Computed values

Task: estimate the r2SCAN+rVV10 result for the reaction [C11H19O2]* + HfCl4 → Cl* + [C11H19O2]HfCl3 at a full inhibitor layer of 2,2,6,6-tetramethyl-3,5-heptanedione (enol) (bound by Hthd + NH2* → C11H19O2* + NH3; 1.7 per nm²), less one molecule per cell, on amorphous Si3N4 with 4.3 NH2 and 4.3 NH per 100 Å² of surface (1.16 nm² periodic slab model) (remark: not checked against measurements; its edge-sharing tetrahedra may be unusually reactive; one patch of a glass that a learned potential made; the reference layer relaxed to a lower form; the slab has a lower form).
Answer: transition-state energy (relative to the separated reactants) 0.56 eV, activation barrier (from the adsorbed state) 2.51 eV, reaction energy (from the separated reactants to the adsorbed products) -1.52 eV and reaction energy (from the separated reactants to the separated products) -0.54 eV

Q: What does PBE0-D3(BJ) on r2SCAN+rVV10 geometries give for the reaction Si-O + NH3 → Si-NH2 + H-O of one molecule with one Si-O bond in CH2-bridged OSG (SiCOH) with CH2 at 25% of the bridging sites (modeled as Si32C16O48H32) (one bond chosen for product stability, 1.62 Å long, coordination 4 O at the attacked Si and 2 Si at the leaving O, angle at that O 131°) (remark: barely checked against measurements; the glass is a bond-switching model; probably about 0.2 eV too low, to judge by coupled cluster on molecules)?
A: The transition-state energy (relative to the free gas and the empty glass) is 2.45 eV and the activation barrier (from the molecule's lowest state beside the bond) is 2.92 eV.

Task: estimate the optB88-vdW//r2SCAN+rVV10 result for the reaction C4H10O3P* + H2 → BuPO3H2 + H* at a full inhibitor layer of butylphosphonic acid (bound by BuPO3H2 → PC4H10O3* + ½ H2; 5.4 per nm²) on bare Cu(111) (1.48 nm² cell) (remark: r2SCAN+rVV10 missed its lab check on layers' densities and losses; the saddle may be that of another motion; the top comes before the co-reactant splits).
Answer: transition-state energy (relative to the separated reactants) 0.97 eV

Task: estimate the ωB97M-V//r2SCAN+rVV10 result for the reaction O-H* + TiBr4 → O-TiBr3* + HBr at a full inhibitor layer of (dimethylamino)trimethylsilane (bound by SiMe3(NMe2) + H* → SiC3H9* + C2H7N; 0.7 per nm²) on model SiOCH: methylated a-SiO2, 2.8 Si-CH3 nm⁻², 1.4 OH nm⁻² (1.45 nm² periodic slab model) (remark: not checked against measurements; one patch of a glass that a learned potential made; the slab may have a lower form).
Answer: transition-state energy (relative to the separated reactants) 0.55 eV, activation barrier (from the adsorbed state) 1.12 eV, shift of the transition-state energy by the inhibitor (inhibited less uninhibited surface, each at its best site) 0.50 eV, reaction energy (from the separated reactants to the adsorbed products) -0.19 eV and reaction energy (from the separated reactants to the separated products) 0.25 eV